Ni3Al4 (space group R-3m)
functional: PW91
density of states within about 0.4 eV of the Fermi energy: 0.612 states/eV per atom

rhombohedral GaInO3 (space group R3c), lead incorporated on the indium sublattice (Pb_In), x_Pb = 25%
functional: r2SCAN+D3(BJ)
remark: doubtful
net spin magnetic moment per cell: 0.906 Bohr magnetons

monoclinic FeNiP4 (110) surface (space group P2/m), thickness t = 5.0 Å
functional: DFT (LDA)
remark: doubtful
work function Φ: 4.9 eV

hexagonal SrLa (11-20) surface (space group P-6m2), thickness t = 9.6 Å
functional: DFT-PBEsol
work function Φ: 2.6 eV

cubic Ba2Si (dibarium silicide) (space group Fm-3m), (111) slab, thickness t = 9.3 Å
functional: DFT-PBEsol
E_vac − E_CBM: 1.9 eV

HfNi, (001) slab, thickness ≈ 8 Å
functional: DFT-PBEsol
density of states within about 0.2 eV of the Fermi energy: 0.846 states/eV per atom

rhombohedral LaY2AlO6 (space group R3)
functional: PBE0@PBE
theoretical largest spacing between adjacent energy levels near the Fermi level: 6.527 eV
theoretical E_gap (HOMO-LUMO): 6.527 eV

trigonal Ge2SbGaTe5 (space group P3m1)
functional: rev-vdW-DF2
remark: doubtful: it includes the strain energy of another functional's geometry
ΔE_f: -0.1 eV per atom

CrB-type nickel monoboride, neutral interstitial hydrogen atom (H_i), 24 atoms per supercell
functional: DFT-PBEsol
maximum atomic displacement in the host lattice: 0.063 Å

hexagonal HfNb5N6 (space group P-6m2)
functional: DFT (r2SCAN)
cell parameter a: 2.991 Å
lattice parameter c: 16.70 Å

β-cobalt (001) surface, thickness t = 6.9 Å
functional: MACE-MPA-0 (machine-learned potential)
surface energy γ: 2.6 J m-2
experimental value: Co (Fm-3m): mean surface energy = 2.282 J/m² (high temperature, near melting point)

θ-aluminum oxide (space group C2/m), zirconium incorporated on the aluminum sublattice (Zr_Al) (4-fold site), 1-in-12 replacement
functional: DFT-PBEsol
net spin magnetic moment per cell: 1 Bohr magnetons
maximum atom-resolved spin moment: 0.257 Bohr magnetons

Ba3Sr (space group Fm-3m)
functional: DFT-PBE
K_0: 9 GPa

orthorhombic Ta2NbGe6 (space group C222)
functional: DFT-PBE
cell parameter a: 5.000 Å
cell parameter along the b axis: 8.659 Å
lattice parameter c: 6.813 Å
ρ_calc: 10.03 g/cm³
mean NN distance: 2.684 Å
shortest interatomic contact: 2.679 Å

trigonal In2AlAsSb2 (11-20) surface (space group P3m1), thickness t = 4.5 Å
functional: DFT (r2SCAN)
ionization potential (IP): 5.3 eV

monoclinic HfVSi4 (space group Pm)
functional: r2SCAN+D3(BJ)
density of states within about 0.4 eV of the Fermi energy: 0.467 states/eV per atom

CoPtGeSi (space group Pmn21), (100) surface, 8.7 Å film
functional: DFT-PBEsol
surface energy γ: 2.0 J m-2

Ag2CuSn (space group Pmm2)
functional: DFT (r2SCAN)
ΔE_f: 0.1 eV per atom

α-Sn (space group Fd-3m)
functional: DFT (r2SCAN)
density of states within about 0.4 eV of the Fermi energy: 0.054 states/eV per atom

WMoO6 (space group P4mm), Nb substituting for W, 1 in 4
functional: DFT (r2SCAN)
remark: doubtful
net spin magnetic moment per cell: 0.111 Bohr magnetons
maximum atom-resolved spin moment: 0.009 Bohr magnetons

rutile tungsten dioxide (100) surface (space group P42/mnm), thickness t = 7.5 Å
functional: DFT-PBE
surface energy γ: 1.5 J m-2

rhombohedral ordered Mg0.5Zn0.5O (11-20) surface (space group R-3m), thickness t = 7.6 Å
functional: DFT (LDA)
remark: doubtful: it includes the strain energy of another functional's geometry
surface energy γ: 2.1 J m-2

half-Heusler NiZnSb (110) surface, thickness t = 4.1 Å
functional: DFT-PBE
remark: doubtful
density of states within about 0.2 eV of the Fermi energy: 0.669 states/eV per atom

3C-SiC (space group F-43m), Ga substituting for Si, 1 in 27
functional: DFT-PBEsol
remark: doubtful: the moment doesn't fit the electron count, so bands are partly filled on this k-mesh
net spin magnetic moment per cell: 0.777 Bohr magnetons
maximum atom-resolved spin moment: 0.048 Bohr magnetons

trigonal LiSbTe2 (space group P-3m1)
functional: hybrid DFT (HSE06)
theoretical band-gap energy: 0.9 eV

trigonal GaIn2AsSb2 (space group P3m1), neutral vacant indium site (Va_In) (next to 3 As and 1 Sb), supercell size: 24 atoms, reference: pure elements
functional: DFT (LDA)
remark: doubtful: it includes the strain energy of another functional's geometry
formation enthalpy: 3.3 eV

hcp lithium metal (0001) surface, thickness t = 5.1 Å
functional: DFT (LDA)
work function Φ: 3.4 eV
experimental value: Li (bcc, Im-3m): work function = 2.9 eV (polycrystal, field emission)

monoclinic ordered Ga0.8Al0.2As (space group Cm)
functional: MACE-MPA-0 (machine-learned potential)
K_0: 68 GPa

tetragonal ordered Sc0.5Al0.5N (110) surface (space group P4/mmm), thickness t = 6.5 Å
functional: DFT (r2SCAN)
remark: doubtful: it includes the strain energy of another functional's geometry
surface energy γ: 1.2 J m-2

orthorhombic HfWO4 (space group Cmmm), antimony incorporated on the tungsten sublattice (Sb_W), biaxial ε_∥ = -1% on (001) ≡ {001}_tet, 12.5% Sb
functional: DFT-PBE
cell parameter a: 6.759 Å
cell parameter along the b axis: 6.931 Å
lattice parameter c: 3.136 Å
average of the 6 shortest interatomic distances from the doping site: 2.257 Å
volume change per atom: 1.040 %

orthorhombic TiPtSi2 (space group Pmn21)
functional: PET-OMat-S (machine-learned potential)
min. optical phonon freq. at Γ (imag. as negative): 88.22 1/cm

trigonal ZrTiS2Se2 (space group P-3m1), neutral vacant selenium site (Va_Se), supercell size: 24 atoms, reference: pure elements
functional: MACE-MPA-0 (machine-learned potential)
remark: doubtful: it includes the strain energy of another functional's geometry
formation enthalpy: 1.7 eV